First-principles data

According to rSCAN, elpasolite cesium sodium scandium chloride ((001) plane strained biaxially by +2%, remaining dimensions unchanged) (remark: doubtful) has a directionally averaged hole effective mass (harmonic mean) of 1.848 m_e.

According to SevenNet-0 (machine-learned potential), tetragonal Rb$_2$MgF$_2$I$_2$ (#139) has a volume per atom of 29.1 Å3/atom.

At the HSE06+D3 level, triclinic C$_{20}$H$_{16}$Br$_2$ (#2) ((001) plane strained biaxially by +1.6%, remaining dimensions unchanged) shows a calculated E$_{gap}$ of 4.25 eV.

According to HSE12+SOC, cubic LiVPtHg (#216) has a calculated E$_{gap}$ of 0.66 eV.

According to PET-OMat-S (machine-learned potential), trigonal PbGe$_3$C$_2$ (#156) has an isotropic shear modulus μ (Hill approximation) of 44.21 GPa, a Young's modulus (Voigt–Reuss–Hill average) of 110.8 GPa, a C11 of 129.6 GPa, a C12 of 49.38 GPa, a C13 of 36.93 GPa and a C33 of 168.7 GPa.

At the PBEsol level, hexagonal ZrCuAl (#189) shows a bulk modulus K of 133 GPa.

At the SevenNet-0 (machine-learned potential) level, monoclinic MnAu$_3$Mg (#11) shows a volume per atom of 17.5 Å3/atom.

According to r²SCAN, tetragonal tungsten diarsenide (#140) has a volume per atom of 16.8 Å3/atom.

According to PET-OMat-S (machine-learned potential), monoclinic Y$_2$Ag$_2$In$_3$ (#12) has a bulk modulus K of 66 GPa.

At the PBEsol level, trigonal ordered BeZnS$_{1.5}$Se$_{0.5}$ (#156) shows a formation energy from the elements of -0.83 eV per atom.

At the PET-OMat-S (machine-learned potential) level, tetragonal WPdNi$_6$ (#123) (remark: without LO-TO splitting) shows a maximum zone-center phonon frequency (no LO-TO splitting) of 264 1/cm.

At the LDA level, monoclinic C$_2$ZnN$_2$Se$_2$ (#14) shows a directionally averaged hole effective mass (harmonic mean) of 1.418 m_e.

At the SevenNet-l3i5 (machine-learned potential) level, ScHfAu4Si2 (Amm2) (-2.4% biaxial strain in the (001) plane, other dimensions held) shows a strain-induced change in total energy of 20.94 meV per atom and a half-trace of the in-plane stress tensor (compression negative) of -8.416 GPa.

According to mBEEF, tetragonal YbCo$_2$Ga$_2$ (#139) has a volume per atom of 15.6 Å3/atom.

According to HSE06, hexagonal FeCo$_3$ (#194) has a net spin moment of 2.34 μ_B/atom.

According to r²SCAN, Fe7Co5PtNi (P4mm) (at 10 GPa) has an a-axis length of 2.784 Å, a lattice parameter c of 20.30 Å, a crystallographic density D$_x$ of 9.911 g cm⁻³, an average nearest-neighbour interatomic distance of 2.428 Å, a shortest bond length from Co to its first coordination sphere of 2.401 Å and a maximum first-shell bond length around cobalt of 2.813 Å.

According to PBEsol, tetragonal Na$_2$I$_3$BrF$_2$ (#107) has a directionally averaged hole effective mass (harmonic mean) of 0.914 m_e, an isotropic shear modulus μ (Hill approximation) of 6.49 GPa, a Young's modulus (Voigt–Reuss–Hill average) of 17.32 GPa, a C11 of 23.90 GPa and a C12 of 22.12 GPa.

According to BEEF-vdW, tetragonal LuSbO$_4$ (#88) has an electron effective mass m* of 0.35 m_e.

According to r²SCAN, trigonal MgScPt$_2$Ga$_2$ (#164) has an a-axis length of 4.366 Å, a lattice parameter c of 6.059 Å, a crystallographic density D$_x$ of 9.944 g cm⁻³ and an average nearest-neighbour interatomic distance of 2.656 Å.

According to PBEsol, orthorhombic CsAlSe$_2$ (#71) (at 8 GPa) has a volume per atom of 25.2 Å3/atom.

According to r²SCAN+SOC, monoclinic LiScTaCoCu$_2$Al$_3$ (#6) ((001) plane strained biaxially by +1.6%) has an average DOS within approximately ±0.2 eV of the Fermi level of 0.658 states/eV per atom.

At the MACE-MPA-0 (machine-learned potential) level, tetragonal Ca$_2$Ag$_8$BiSb (#115) shows a formation energy from the elements of -0.25 eV per atom.

At the HSE06+D3(BJ) level, triclinic C$_6$H$_2$B$_2$Cl$_2$O$_4$ (#2) (at 1 GPa) shows a lowest zone-center optical phonon frequency (negative if imaginary) of 62.26 1/cm.

At the r²SCAN level, Fe7Mn3 (P3m1) (+6.75% shear strain between [0001] and [11-20]) shows an average DOS within approximately ±0.2 eV of the Fermi level of 1.223 states/eV per atom, a strain-induced change in total energy of 23.38 meV per atom and a shearing stress of 10.53 GPa.

At the PBEsol level, tetragonal Ti$_4$NiRh (#123) ((001) plane strained biaxially by -3%, remaining dimensions unchanged) shows a strain-induced change in total energy of 36.03 meV per atom and a half-trace of the in-plane stress tensor (compression negative) of -13.25 GPa.

According to PBEsol, Pb2Pd3O5 (Cmmm) (at 15 GPa) (remark: doubtful) has an average DOS within approximately ±0.2 eV of the Fermi level of 0.558 states/eV per atom.

At the HSE06 level, orthorhombic Cu$_2$SnTe$_3$ (#44) ((010) plane strained biaxially by +1%) (remark: doubtful) shows a calculated E$_{gap}$ of 0.26 eV.

According to PBEsol+DMFT, rhombohedral AgRu (#166) has a calculated E$_{gap}$ of 0.00 eV.

According to MACE-MPA-0 (machine-learned potential), monoclinic ordered Hf$_{0.5}$Zr$_{0.5}$Si$_2$C$_3$ (#8) has a volume per atom of 12.0 Å3/atom.

According to r²SCAN-L, hexagonal Ti$_3$Rh$_2$In$_3$ (#189) has an average DOS within approximately ±0.2 eV of the Fermi level of 0.574 states/eV per atom.

According to r²SCAN, Cu3AuTe2 (I4132) has a volume per atom of 19.4 Å3/atom.

According to optPBE-vdW, tetragonal AgY$_3$As$_2$Te$_2$ (#115) has an electron effective mass m* of 1.00 m_e.